Calculated properties

Within HSE, interstitial C near the interface of SiO2 on the polar faces of 4H-SiC (model 3) (4.8 Å into the amorphous SiO2 from interface 1, the Si face, (0001), of 4H-SiC against SiO2, bonded to 1 O + 1 Si at charge +2, bonded to 1 O + 2 Si at charge -2) (remark: one site in one model; one charge is only metastable; a lower electronic state wasn't relaxed; includes a wider rearrangement of the stack; not converged with the cell's size; its depth differs with its charge; this method missed its lab check) is found to have a fixed-geometry -2 → -1 level above the valence-band edge of 4H-SiC of 3.51 eV, a relaxation energy after the vertical transition from charge -2 to -1 of 0.53 eV and a mass-weighted displacement ΔQ between charge states -1 and -2 of 1.5 amu^½ Å.